First-principles data

formula  symmetry  functional  result  experiment
RbCu4S3  Cmcm  r²SCAN+rVV10  theoretical density 4.78 g/cm3; energy relative to competing phases 37 meV per atom; atomization energy per atom 3.82 eV/atom; D(EF) 0.28 per eV per atom  RbCu4S3 (tetragonal, P4/mmm): density = 4.975 g/cm³ (X-ray density)
PdScAs  No. 216  r²SCAN+rVV10  theoretical density 6.70 g/cm3; energy relative to competing phases 89 meV per atom; atomization energy per atom 5.05 eV/atom  -
Al2Li  No. 139  GGA-PBE  theoretical density 2.02 g/cm3; energy relative to competing phases 32 meV per atom; atomization energy per atom 2.92 eV/atom; D(EF) 0.33 per eV per atom  -
Tl2TeS2  Imm2  r²SCAN+rVV10  theoretical density 7.11 g/cm3; energy relative to competing phases 33 meV per atom; atomization energy per atom 2.94 eV/atom  -
BeLiB3N4  No. 160  GGA-PBE  theoretical density 1.87 g/cm3; energy relative to competing phases 36 meV per atom; atomization energy per atom 6.11 eV/atom  -
ZrCl4  No. 14  r²SCAN+rVV10  theoretical density 2.96 g/cm3; energy relative to competing phases 75 meV per atom; atomization energy per atom 4.33 eV/atom  ZrCl4 (P2/c): cohesive energy = 4.28 eV per atom (heats of formation); ZrCl4 (monoclinic, P2/c): density = 2.8 g/cm³
KNaSiF6  P312  r²SCAN+rVV10  theoretical density 2.57 g/cm3; atomization energy per atom 4.74 eV/atom  -
GaCu2Ba  No. 166  r²SCAN  theoretical density 6.17 g/cm3; energy relative to competing phases 5 meV per atom; atomization energy per atom 3.42 eV/atom; D(EF) 0.45 per eV per atom  -
Th3LaC3N  No. 221  GGA-PBE  theoretical density 9.73 g/cm3; energy relative to competing phases 104 meV per atom; atomization energy per atom 6.96 eV/atom; D(EF) 0.33 per eV per atom  -
ScRhSi  Pnma  r²SCAN+rVV10  theoretical density 6.17 g/cm3; energy relative to competing phases -77 meV per atom; atomization energy per atom 6.13 eV/atom; D(EF) 0.34 per eV per atom  -
orthorhombic FeTe2  -  r²SCAN+rVV10  theoretical density 8.23 g/cm3; energy relative to competing phases -35 meV per atom; atomization energy per atom 3.41 eV/atom  density = 8.094 g/cm³ (frohbergite, X-ray), cohesive energy = 3.02 eV per atom (atomization enthalpy at 298 K, from formation enthalpy)
Be2CoLa  No. 65  r²SCAN+rVV10  theoretical density 5.25 g/cm3; atomization energy per atom 4.06 eV/atom; D(EF) 0.54 per eV per atom  -
NbS2Br2  No. 12  optB86b-vdW  theoretical density 4.35 g/cm3; energy relative to competing phases -39 meV per atom  -
Cu16Si11O24  No. 81  r²SCAN  theoretical density 4.03 g/cm3; energy relative to competing phases 91 meV per atom; atomization energy per atom 5.49 eV/atom; D(EF) 0.11 per eV per atom  -
GaAgSiTe4  No. 82  r²SCAN+rVV10  theoretical density 5.61 g/cm3; energy relative to competing phases 42 meV per atom; atomization energy per atom 3.18 eV/atom  -
SnCrKS4  No. 6  r²SCAN+rVV10  theoretical density 3.32 g/cm3; energy relative to competing phases -15 meV per atom; atomization energy per atom 3.93 eV/atom  SnCrKS4 (trigonal): density = 3.06 g/cm³ (115 K, calculated from X-ray cell)
NaTe3  No. 63  r²SCAN+rVV10  theoretical density 5.17 g/cm3; energy relative to competing phases 119 meV per atom; atomization energy per atom 2.51 eV/atom; D(EF) 0.40 per eV per atom  -
NiHf2Si  No. 38  r²SCAN  theoretical density 10.98 g/cm3; energy relative to competing phases 61 meV per atom; atomization energy per atom 6.21 eV/atom; D(EF) 0.99 per eV per atom  -
ScCuTl2Br6  No. 225  r²SCAN  theoretical density 5.65 g/cm3; energy relative to competing phases 50 meV per atom; atomization energy per atom 3.22 eV/atom  -
Ta2K2O5  No. 123  r²SCAN  theoretical density 6.82 g/cm3; atomization energy per atom 6.12 eV/atom; D(EF) 0.253 per eV per atom  -
MoF3  R-3c  r²SCAN  theoretical density 4.51 g/cm3; energy relative to competing phases -148 meV per atom  density = 4.64 g/cm³
MgCaLi2Cl6  No. 15  r²SCAN  theoretical density 2.07 g/cm3; energy relative to competing phases 27 meV per atom; atomization energy per atom 3.75 eV/atom  -
MgDy2Si2  No. 127  r²SCAN  theoretical density 6.25 g/cm3; energy relative to competing phases -52 meV per atom; D(EF) 0.28 per eV per atom  -
MoZr6Sb2  No. 189  r²SCAN  theoretical density 7.43 g/cm3; energy relative to competing phases 34 meV per atom; atomization energy per atom 5.48 eV/atom; D(EF) 0.62 per eV per atom  -
BeUB12  No. 216  r²SCAN  theoretical density 5.94 g/cm3; energy relative to competing phases 60 meV per atom; atomization energy per atom 6.17 eV/atom; D(EF) 0.12 per eV per atom  -
Th3In2  P4/mbm  r²SCAN  theoretical density 9.94 g/cm3; atomization energy per atom 4.81 eV/atom  -
VCu3O4  No. 121  r²SCAN  theoretical density 5.53 g/cm3; atomization energy per atom 4.81 eV/atom  -
In2AgS3Br  No. 44  r²SCAN  theoretical density 5.05 g/cm3; energy relative to competing phases 0 meV per atom; atomization energy per atom 3.26 eV/atom  -
KYC2N4  No. 166  r²SCAN  theoretical density 2.72 g/cm3; energy relative to competing phases 101 meV per atom; atomization energy per atom 5.71 eV/atom  -
SnMg6Sc2C  No. 156  r²SCAN  theoretical density 2.83 g/cm3; energy relative to competing phases 104 meV per atom; atomization energy per atom 3.15 eV/atom; D(EF) 0.41 per eV per atom  -
Al2NbLi  No. 139  r²SCAN  theoretical density 3.97 g/cm3; energy relative to competing phases 255 meV per atom; atomization energy per atom 3.88 eV/atom; D(EF) 0.54 per eV per atom  -
α-B2O3  P3121  r²SCAN+rVV10  theoretical density 2.61 g/cm3; energy relative to competing phases -1860 meV per atom; atomization energy per atom 6.81 eV/atom  density = 2.56 g/cm³ (B2O3-I (hexagonal)), cohesive energy = 6.4718 eV per atom (hexagonal, 0 K)